Calculated properties

According to TM, TaGeSi (F222) has a computed band gap of 0.0 eV. Experiment gives TaGeSi (phase not stated) a band gap of 0 eV (metallic, no gap). At the MACE-MPA-0 (machine-learned potential) level, As1 Br5 Rb2 (I4mm) shows a volume of 39 Å³ per atom. According to DFT-PBEsol, Pb5 S1 Se3 Te1 (I4mm) (-0.75% uniaxial strain along [001]) (remark: without LO-TO splitting) has a highest zone-center phonon frequency of 190 cm⁻¹. At the DFT (r2SCAN) level, Al2 As4 In4 N1 Sb1 (Pm) shows a mean distance from Sb to its 4 nearest neighbours of 2.711 Å and a mean distance from As to its 4 nearest neighbours of 2.575 Å.